β-Ga2O3 (space group C2/m, #12), Pb-for-Ga substitution (Pb_Ga), charge 0, spin 1/2, on the Ga site with 6 O at a mean 2.00 Å, about Cs symmetry, nucleus: Ga with 4 O at 1.81 to 1.85 Å, 3.44 Å from the atom with the most spin, mean of 2 alike / DD-PBE0 on HSE06 geometries (remark: this charge is never the stable one) / e²qQ/h for ⁶⁹Ga: 22.8 MHz / atomic spin population (Voronoi partitioning): 0.004 electrons
Hf0.5Zr0.5O2:Ga (Pca2₁, 12.5% cation-site substitution, 3.12% of O sites vacant for charge balance), uniform cation-plane-crossing switching path through Pbcm (oxygen crosses), (001) film, ε_biax = -2%, one quasirandom Hf14Zr14Ga4O62 cell / r2SCAN+rVV10 (remark: not checked against measurements; includes an atom's hop to another site) / ferroelectric switching energy barrier: 115.6 meV per formula unit / reaction energy of polarization switching, E_final − E_initial, without dopant rearrangement: 18.6 meV per formula unit / P_sp (half the switching charge along c): 75.1 μC/cm²
hydroxylated α-quartz SiO2(0001) with 9.7 geminal Si–OH per nm², band of the bend of OH bonded to Si (3 modes per cell) at the reacting site before the step O-H* + SiMe3(NMe2) → O-SiMe3* + HNMe2, A_cell = 1.4 nm² / r2SCAN+rVV10 (remark: not checked against measurements) / per-cell infrared absorption intensity for light polarized normal to the surface: 12 km/mol
CO* → C* + O* on Si-terminated NbSi2(10-12) with 13.7 Si/nm² preadsorbed, lateral cell area: 1.53 nm² / harmonic transition-state theory on r2SCAN+rVV10//rev-vdW-DF2 (remark: the same calculation in rev-vdW-DF2 missed its lab check on clean surfaces' barriers; the layer has a lower arrangement that the search missed; the surface itself rearranges) / log10(k_rev/s⁻¹) at 300 °C, per site at unit coverages: -7.5 / log10 of the reactive sticking coefficient at 300 °C: -0.1
surface-bound Si(CH3)3(N(C(CH3)(NCH3))(CH3)) splitting into surface-bound Me-amd and Si(CH3)3 on Co(0001), Me-amd: N,N'-dimethylacetamidinate / RPBE//rev-vdW-DF2 (remark: not checked against measurements) / reaction energy at infinite separation of the adsorbed species: -0.95 eV
Si, B at an interstitial site (B_i), 1×10²⁰ cm⁻³ of defects in the -1 charge state, neglecting phonon-carrier scattering / PBEsol (partly with r2SCAN force constants) + T-matrix and Boltzmann transport (remark: the same calculation in r2SCAN missed its lab check on dopants that give free carriers; rough, as its electronic state depends on the k-points; sensitive to a small gap between the defect's levels) / ⟨τ_ph-def⁻¹⟩ at 1 THz: 0.64 ns⁻¹ / ⟨τ_ph-def⁻¹⟩ at 1.5 THz: 4.7 ns⁻¹ / ⟨τ_ph-def⁻¹⟩ at 2 THz: 32 ns⁻¹ / ⟨τ_ph-def⁻¹⟩ at 3 THz: 120 ns⁻¹ / ⟨τ_ph-def⁻¹⟩ at 4 THz: 120 ns⁻¹ / ⟨τ_ph-def⁻¹⟩ at 6 THz: 130 ns⁻¹
gas-phase protolysis Ni(dmap)2 + CH3OH → Ni(CH3O)(dmap) + Hdmap, Hdmap: 1-dimethylamino-2-propanol, dmap: 1-dimethylamino-2-propoxide / ωB97X-D3(BJ) / r_Ni–O (new bond in product 1): 1.79 Å / Ni–O Mayer bond order in the first product (new bond): 0.89 / Hirshfeld atomic charge of nickel in product 1: 0.37 e / H–O internuclear separation for the new bond in the second-listed product: 0.97 Å / Mayer bond order (MBO) of the newly formed H–O bond in the second product: 0.96
rutile TiO2 with 1 Ti replaced by P and 1 O by N in a supercell of 16 formula units, lowest-energy configuration found, relaxed to zero stress, space group Cm, parent rutile axes with a ≤ b / DFT (PBEsol) (remark: not checked against measurements; the rutile cell is partly reconstructed; the rutile cell can't hold a distortion that may lower it) / cell length a: 4.609 Å / cell length b: 4.662 Å / c-axis lattice constant: 2.942 Å / volume per f.u.: 31.60 Å^3 / largest departure of a unit-cell angle from 90°: 0.1 degrees
substitutional niobium on an titanium site in a-TiB2, sample mean, one value per site / PBEsol on r2SCAN geometries (remark: not checked against measurements; a learned potential made the glass; sites were chosen for an easy hop of the host's atom) / vacancy binding energy, E_b, with a neighbouring Ti vacancy (positive if attractive): 0.06 eV / E_m (hop into adjacent Ti vacancy): 2.22 eV / vacancy-hop activation energy relative to Ti self-diffusion (migration barrier difference minus binding energy): 0.42 eV
(0001)-oriented wurtzite Al0.67Sc0.33N between shorted (111)-oriented platinum electrodes, 8 cation planes thick, ordered alloy with zigzag chains of the rarer cation, fcc Pt strained to fit the film, abrupt single-domain model, with Ti in place of the metal of the electrode's first plane at its top interface / RPBE on r2SCAN+rVV10 geometries (remark: not checked against measurements; an electrode reconstructed) / shift in the average of the top and bottom electron barriers on switching the polarization from down to up: -0.16 eV / [E(P↑) − E(P↓)]/A: 3.06 J m-2
atomistic model 3 of SiO2 on the (001) surface of silicon, Si atom (bonded to 1 H at 1.49 Å and 3 Si at 2.32 to 2.33 Å; bonded to the added H; 2.0 Å into the Si from the interface) at a Si vacancy with added H (charge -1; 3.0 Å into the Si from the interface) in a stack / PBEsol ΔSCF on HSE06 geometries (remark: atoms' shifts narrowly missed their lab check; one small model of the interface; atoms move off their sites; the frozen core made Si's shifts 12% too large in test molecules) / Si 2p core-level shift relative to the mean binding energy inside defect-free Si: -0.48 eV / initial-state contribution to the Si 2p core-level shift relative to the mean line position inside the defect-free Si: -0.71 eV / screening contribution to the Si 2p binding-energy shift with respect to the average inside the silicon without the defect: 0.23 eV
thermal ALD of Mo on Mo(111) using Mo(N(CH3)2)4 and HCOOH, doses: 10 Pa for 2 s then 100 Pa for 10 s, with 5 s purges / a mean-field microkinetic model on rev-vdW-DF2 (worse than guessing on published processes) (remark: this model missed its lab check; the model has no sink for the precursor's carbon, so any that stays limits growth; saturation is unsure, as dense layers rebuild the surface; self-limited growth, with solid MoC favoured) / net Mo growth per cycle at 400 °C: 0.64 atoms/nm²
B on an interstitial site of the Al-terminated θ-CuAl2(001) / Ta-terminated WC-type TaN(0001) coincidence interface, one solute atom per 1.08 nm², with TaN strained 0.1% and -3.7% to fit a 3:15 surface-cell match at 15° rotation / DFT (r2SCAN) (remark: this method missed its lab check; an idealized interface, with no sites tried inside the TaN; the fracture surfaces are metastable; may depend strongly on the coverage; the host has moments that may be an artifact; the conductor would break within itself first) / Rice-Wang embrittlement energy per solute atom, signed negative for embrittlers and positive for cohesion enhancers, solute ending up on the TaN fracture surface: -0.34 eV / change in interfacial work of separation ΔW_sep per area, solute on the TaN side after fracture: -0.05 J m-2
clean In0.5Ga0.5As(110) slab, surface As atom (bonded to Ga and In, and to O of the adsorbate; 1.1 Å above the adsorbate-free surface's top heavy atom) beside intact adsorbed O2, adsorption density 0.69 nm⁻² / HSE06 ΔSCF on r2SCAN+rVV10 geometries (remark: its lab check passed, but had no case like this; the alloy is an ordered stand-in; a bond of the surface opens) / binding energy offset of the arsenic 3d5/2 photoemission peak from the substrate's own peak: 0.79 eV
hydroxylated monoclinic HfO2(-111) slab carrying 2.3 bridging and 2.3 terminal OH groups per square nanometer, band of the W-O stretch of O bonded to three Hf and W (mixed with the symmetric Hf-O stretch of O bonded to three Hf and W; one mode per cell) at the reacting site after the step O-H* + WF6 → O-WF5* + HF, A_cell = 1.3 nm² / r2SCAN+rVV10 (remark: not checked against measurements; other bonds also changed, which the equation doesn't show; the product may have lower forms) / per-cell infrared absorption intensity for light polarized normal to the surface: 110 km/mol
CH3CHCH2 adsorbed on the (10-11) facet of Ni2Al3 with Al as the terminating layer / detailed balance with unit sticking on rev-vdW-DF2 (remark: this method missed its lab check on binding energies) / log₁₀ of the desorption rate coefficient in s⁻¹ at 200 °C: 1.1 / log₁₀ of the desorption rate coefficient in s⁻¹ at 300 °C: 4.0 / log₁₀ of the desorption rate coefficient in s⁻¹ at 400 °C: 5.9